{"formula": "AlN in the wurtzite structure", "case": "(0001) film at 0% biaxial strain, lowest unconstrained path found for polarization reversal in 48 formula units", "xc": "r2SCAN", "remark": "not checked against measurements", "switching barrier [meV per formula unit]": 92.2}
{"formula": "polar orthorhombic (Pca21) ZrO2 with Gd on 12.5% of the cation sites and Ta on 12.5% of the cation sites", "case": "stress-free, one quasi-random Zr24Gd4Ta4O64 cell, lowest unconstrained path found for polarization reversal in 32 formula units", "xc": "LDA", "remark": "not checked against measurements; the saddle is unconfirmed", "switching barrier [meV per formula unit]": 15.6}
{"formula": "w-AlN:Gd with Gd at 8.33% of cation sites", "case": "(0001) film at +2% biaxial strain, one quasi-random Al44Gd4N48 cell, uniform polarization reversal through the layered hexagonal structure", "xc": "PBEsol", "remark": "not checked against measurements", "switching barrier [meV per formula unit]": 249.6, "energy of the reversed state relative to the start, with the dopants left in place [meV per formula unit]": 0.5}
{"formula": "polar orthorhombic (Pca21) HfO2 with 6.25% Ce on the cation sites, the dopants filling adjacent cation planes in turn, normal to the b axis", "case": "stress-free, Hf30Ce2O64 cell, lowest unconstrained path found for polarization reversal in 32 formula units", "xc": "PBEsol", "remark": "not checked against measurements", "switching barrier [meV per formula unit]": 59.9}
{"formula": "w-GaN:B with B at 16.7% of cation sites", "case": "stress-free, one quasi-random Ga40B8N48 cell, lowest unconstrained path found for polarization reversal in 48 formula units", "xc": "LDA", "remark": "not checked against measurements", "switching barrier [meV per formula unit]": 116.2}
{"formula": "w-Al0.75Sc0.25N:Gd with Gd at 16.7% of cation sites", "case": "stress-free, one quasi-random Al28Sc12Gd8N48 cell, uniform polarization reversal through the layered hexagonal structure", "xc": "PBEsol", "remark": "not checked against measurements", "switching barrier [meV per formula unit]": 103.0, "energy of the reversed state relative to the start, with the dopants left in place [meV per formula unit]": -2.5}
{"formula": "Gd,Ta-codoped polar orthorhombic HfO2 (Pca2₁) with 3.12% Gd and 3.12% Ta on the cation sites", "case": "stress-free, one quasi-random Hf30GdTaO64 cell, uniform polarization reversal with the polar and spacer layers swapping roles", "xc": "r2SCAN+rVV10", "remark": "not checked against measurements; another path to the same state is lower", "switching barrier [meV per formula unit]": 84.9}
{"formula": "polar orthorhombic (Pca21) Hf0.5Zr0.5O2 with Mg on 3.12% of the cation sites and compensating vacancies on 1.56% of the O sites", "case": "(111) film at +1% biaxial strain, one quasi-random Zr16Hf15MgO63 cell, uniform polarization reversal through the tetragonal structure", "xc": "HSE06 on r2SCAN+rVV10 geometries", "remark": "not checked against measurements; the tetragonal structure is distorted", "switching barrier [meV per formula unit]": 42.4}
{"formula": "wurtzite AlN with Lu on 8.33% of the cation sites", "case": "(0001) film at +2% biaxial strain, one quasi-random Al44Lu4N48 cell, lowest unconstrained path found for polarization reversal in 48 formula units", "xc": "r2SCAN", "remark": "not checked against measurements", "switching barrier [meV per formula unit]": 68.5}
{"formula": "Mg and Ta co-doped wurtzite AlN (16.7% and 8.33% of cation sites, respectively)", "case": "(0001) film at +2% biaxial strain, one quasi-random Al36Mg8Ta4N48 cell, uniform polarization reversal through the layered hexagonal structure", "xc": "r2SCAN+rVV10", "remark": "not checked against measurements", "switching barrier [meV per formula unit]": 181.0, "energy of the reversed state relative to the start, with the dopants left in place [meV per formula unit]": 6.4, "spontaneous polarization (half the charge switched along c) [μC/cm²]": 116.6}
{"formula": "polar orthorhombic (Pca21) HfO2 with 50% Zr on the cation sites, the dopants filling adjacent cation planes in turn, normal to the b axis", "case": "stress-free, Hf16Zr16O64 cell, uniform polarization reversal with oxygen crossing the cation planes, through Pbcm", "xc": "r2SCAN", "remark": "not checked against measurements", "switching barrier [meV per formula unit]": 163.1, "energy of the reversed state relative to the start, with the dopants left in place [meV per formula unit]": 0.0, "spontaneous polarization (half the charge switched along c) [μC/cm²]": 68.6}
{"formula": "vacancy-compensated Sc-doped Pca2₁ HfO2, Sc on 6.25% of cation sites and vacancies on 1.56% of O sites", "case": "(001) film at -3% biaxial strain, one quasi-random Hf30Sc2O63 cell, uniform polarization reversal through the tetragonal structure", "xc": "r2SCAN+rVV10", "remark": "not checked against measurements", "switching barrier [meV per formula unit]": 68.1, "energy of the reversed state relative to the start, with the dopants left in place [meV per formula unit]": 7.0, "spontaneous polarization (half the charge switched along c) [μC/cm²]": 59.0}
{"formula": "w-ZnO:Mg with Mg at 8.33% of cation sites", "case": "stress-free, one quasi-random Zn44Mg4O48 cell, uniform polarization reversal through the layered hexagonal structure", "xc": "LDA", "remark": "not checked against measurements", "switching barrier [meV per formula unit]": 106.6, "energy of the reversed state relative to the start, with the dopants left in place [meV per formula unit]": 0.0}
{"formula": "wurtzite AlN with Er on 50% of the cation sites", "case": "stress-free, one quasi-random Al24Er24N48 cell, uniform polarization reversal through the layered hexagonal structure", "xc": "r2SCAN+rVV10", "remark": "not checked against measurements", "switching barrier [meV per formula unit]": 138.1, "energy of the reversed state relative to the start, with the dopants left in place [meV per formula unit]": 9.6, "spontaneous polarization (half the charge switched along c) [μC/cm²]": 87.0}
{"formula": "w-AlN:Lu with Lu at 16.7% of cation sites", "case": "(0001) film at -2% biaxial strain, one quasi-random Al40Lu8N48 cell, lowest unconstrained path found for polarization reversal in 48 formula units", "xc": "HSE06 on r2SCAN+rVV10 geometries", "remark": "not checked against measurements", "switching barrier [meV per formula unit]": 67.7}
{"formula": "w-GaN:Sc with Sc at 50% of cation sites", "case": "(0001) film at -2% biaxial strain, one quasi-random Ga24Sc24N48 cell, lowest unconstrained path found for polarization reversal in 48 formula units", "xc": "LDA", "remark": "not checked against measurements", "switching barrier [meV per formula unit]": 77.6}